DFT results

r²SCAN predicts that the (100) facet of NiTiBaAs2 (space group No. 119) (10.0 Å thin film) has a largest local spin magnetic moment μ_spin of 0.621 μB.
HSE06 predicts that a neutral Bi interstitial in Bi5S8 (space group F-43m) (26-atom cell) has an electronic DOS in a window of about ±0.4 eV centered on the Fermi energy of 0.083 states/eV per atom.